(NbxFe1−x)2O5 (x = 0.625) (C2/c), random mixed crystal / r2SCAN / mixing energy 48.0 meV/atom / interaction parameter 0.717 eV per shared site / net spin moment 0.00 μB/atom / density 5.18 g/cm³ / volume above Vegard's law 0.4 %